Calculated properties

orthorhombic TaW2Si6 (C222, No. 21) by DFT (PBEsol) => calculated band gap 0.00 eV